DFT results

Q: What does r²SCAN+rVV10 give for the reaction GeCl2(g) + H* → GeHCl2* (insertion in a surface bond) at a surface Si atom on (110) face of silicon capped with hydrogen atoms (surface cell area 1.25 nm²)?
A: The zero-point correction to the activation barrier (from the adsorbed state) is -0.04 eV, the zero-point correction to the transition-state energy (relative to the separated reactants) is -0.03 eV, the zero-point correction to the adsorption energy before reaction is 0.01 eV and the zero-point correction to the reaction energy (from the separated reactants to the product) is 0.05 eV.